First-principles data

At the DFT (r2SCAN) level, CHfN<sub>2</sub>Ti<sub>3</sub> (P1) shows a mass per unit volume of 7.356 g cm⁻³, a mean distance to the closest neighbouring atom of 2.098 Å, an a of 5.880 Å, a cell parameter along the b axis of 5.939 Å, a unit-cell parameter c of 6.093 Å and a mean nearest-neighbour (NN) distance of hafnium for a coordination number of 4 of 2.189 Å.